Calculated properties

Q: What does PBEsol on r2SCAN geometries give for interstitial Y in amorphous Ru50Ta50 (starting positions at the largest voids, after relaxation, mean over sites) (remark: the same calculation in r2SCAN missed its lab check; a learned potential made the glass; single hops understate the barrier to diffusion)?
A: The barrier of the easiest single hop is 2.01 eV.

Task: estimate the HSE06 (relaxed in HSE06) result for H_i in amorphous InGaZnO4 generated with a cooling rate of 3 K/ps (mean across samples) (remark: a learned potential made the glass; the activation energy is too high, to judge by measurements).
Answer: long-range migration barrier from the deepest site (charge +1) 1.32 eV